According to DFT (r2SCAN), K7Na3Cl10 (R-3m) has an electronic contribution to the dielectric constant of 2.30. At the DFT (r2SCAN) level, Rb2PbF6 (P63mc) shows an electronic contribution to the dielectric constant of 2.20, a lowest optical phonon frequency at Γ of -15 cm-1 and a top of the phonon spectrum at Γ with the LO–TO correction applied of 515 cm-1. At the DFT (r2SCAN) level, magnesium hexafluorostannate (R3̄) shows an electronic contribution to the dielectric constant of 2.08. At the DFT (r2SCAN) level, InTiNbN4 (Cmc21) shows an electronic contribution to the dielectric constant of 13.68, a lowest optical phonon frequency at Γ of -152 cm-1 and a top of the phonon spectrum at Γ with the LO–TO correction applied of 753 cm-1. At the hybrid DFT (HSE06) level, lead selenite (P2₁/m) shows an electronic contribution to the dielectric constant of 3.99, a lowest optical phonon frequency at Γ of 49 cm-1 and a top of the phonon spectrum at Γ with the LO–TO correction applied of 850 cm-1. According to DFT (r2SCAN), Bi₂HfWO₈ (C2) has an electronic contribution to the dielectric constant of 3.53, a lowest optical phonon frequency at Γ of -40 cm-1 and a top of the phonon spectrum at Γ with the LO–TO correction applied of 977 cm-1. According to DFT (r2SCAN), Cd₂As₃I (C2/c) has an electronic contribution to the dielectric constant of 10.16. According to DFT (r2SCAN), copper vanadium selenide (P4̄3m) has an electronic contribution to the dielectric constant of 7.75, a lowest optical phonon frequency at Γ of 76 cm-1, a top of the phonon spectrum at Γ with the LO–TO correction applied of 353 cm-1 and a reciprocal effective permittivity for polarons (1/ε∞ − 1/ε0) of 0.0065. According to DFT (r2SCAN), SrMg₂Sb₂ (P3̄m1) has an electronic contribution to the dielectric constant of 8.48. According to DFT (r2SCAN), Tl2HfCl6 (Fm-3m) has an electronic contribution to the dielectric constant of 3.76. At the DFT (r2SCAN) level, Na5(HPO4)(PO4) (Pmn21) shows an electronic contribution to the dielectric constant of 2.14, a lowest optical phonon frequency at Γ of 34 cm-1, a top of the phonon spectrum at Γ with the LO–TO correction applied of 3470 cm-1 and a mean polar phonon frequency of 110 cm-1. According to DFT (r2SCAN), Li2TiO3 (Cmc21) has an electronic contribution to the dielectric constant of 3.24, a lowest optical phonon frequency at Γ of 158 cm-1 and a top of the phonon spectrum at Γ with the LO–TO correction applied of 920 cm-1.